PBEsol ΔSCF on r²SCAN geometries predicts that an N atom (bonded to 1 Al at 1.93 Å and 4 Ta at 2.16 to 2.37 Å; bonded to the added Al; 0.3 Å into the electrode from the electrode's outer plane) at Al on Ta's site (in the electrode's outer plane) in a stack of sandwich of non-crystalline HfO2 between TaN(001) slabs (oxygen content raised by 4.8 atoms per nm²) (remark: atoms' shifts narrowly missed their lab check; one small model of the interface; the stack has a lower, rebuilt form) has a N 1s core-level shift relative to the same atom in the defect-free structure of -0.44 eV, a N 1s initial-state shift referenced to the same atom without the defect of -0.58 eV and a N 1s ΔBE, final-state part (with defect minus without, same atom) of 0.14 eV.
RPBE ΔSCF on r²SCAN+rVV10 geometries gives an N atom (in C10H24N3W; bonded to C and W) of the adsorbed product of the step W(NtBu)2(NMe2)2 → W(NtBu)2(NMe2)* + NMe2* on clean TiN(100) (0.86 nm⁻² coverage) (remark: not checked against measurements; the product may have lower forms) a core-level N 1s binding-energy shift (relative to N bonded to C and W in gaseous W(NtBu)2(NMe2)2, after adding the adsorbate-free surface's work function) of -1.93 eV.
PBEsol ΔSCF on r²SCAN geometries predicts that Ge on Si's site next to Hf on Si's site in β-Si3N4 [P63/m] (charge -2, atom: N with 1 Si at 1.65 Å, 1 Hf at 1.92 Å and 1 Ge at 1.93 Å, 1.8 Å from the defect) (remark: such values missed their lab check) has a N 1s binding energy shift with respect to the corresponding site in the pristine bulk of -2.70 eV and a N 1s XPS chemical shift vs. the mean of all nitrogen sites in the defect-free crystal of -2.61 eV.
HSE06 ΔSCF on r²SCAN+rVV10 geometries predicts that an N atom (in C8H26N4Zr; bonded to H, 2 C and Zr; donating an H bond to O; one of 2 alike) of reacted Zr(NMe2)4 (turned into C8H26N4Zr (with H2 from the slab, on O)) on hydroxylated monoclinic HfO2(001), with 7.6 bridging OH per nm² (coverage 0.95 per nm²) (remark: not checked against measurements; other products may be lower) has a N 1s XPS chemical shift referenced to nitrogen bonded to 2 C and Zr in gaseous tetrakis(dimethylamido)zirconium(IV) of 1.78 eV.
r²SCAN ΔSCF on r²SCAN+rVV10 geometries gives an N atom (bonded to 2 C and Hf; one of 2 alike) of intact adsorbed Hf(NMe2)4 on AlN(0001) with 3/4 ML of F (1 ML = one per top-layer Al atom) (1.00 nm⁻² coverage) (remark: not checked against measurements; the slab has an unscreened polarization field; partly dissociated, with a bond stretched by over 18%; a bond of the surface opens) a N 1s XPS chemical shift vs. N bonded to 2 C and one Hf in gaseous tetrakis(dimethylamido)hafnium of 0.49 eV, an initial-state N 1s binding energy shift (vs. N bound to 2 C and Hf in gaseous TDMAH) of 1.43 eV and a N 1s binding-energy shift due to final-state effects, relative to nitrogen bonded to 2 C and Hf in gaseous tetrakis(dimethylamido)hafnium of -0.94 eV.
HSE06 ΔSCF on r²SCAN+rVV10 geometries predicts that an N atom (in C8H24N4Ta; bonded to 2 C and Ta) of the adsorbed product of the step O-H* + Ta(NMe2)5 → O-Ta(NMe2)4* + HNMe2 on hydroxylated bixbyite In2O3(111) surface with 3.4 bridging OH groups per nm² (0.56 nm⁻² coverage) (remark: not checked against measurements; the product may have lower forms) has a N 1s core-level shift vs. N bonded to 2 C and Ta in gas-phase Ta(NMe2)5, averaged over 5 such atoms of 0.17 eV.
r²SCAN ΔSCF on HSE06 geometries predicts that an N atom (bonded to 1 H at 1.00 Å and 3 Ga at 1.95 to 1.96 Å; bonded to the added H; 3.8 Å into the GaN from the interface at the N face (000-1) of GaN) at interstitial H (charge +1; 2.8 Å into the GaN from the interface at the N face (000-1) of GaN) in a stack of commensurately strained Al0.25Ga0.75N on (0001) GaN (remark: atoms' shifts narrowly missed their lab check; one small model of the interface; the alloy is an ordered stand-in) has a N 1s core-level shift relative to the same atom in the defect-free structure of 1.25 eV.
HSE06 ΔSCF predicts that an N atom (bonded to 3 Ga at 1.81 to 1.88 Å; 3.0 Å from the defect's centre; 1.0 Å into the GaN from the interface at the N face (000-1) of GaN) at an N vacancy (charge +1; 3.3 Å into the GaN from the interface at the N face (000-1) of GaN) in a stack of Si3N4 on polar GaN surfaces (remark: atoms' shifts narrowly missed their lab check; one small model of the interface) has a N 1s core-level shift relative to the same atom in the defect-free structure of 0.74 eV.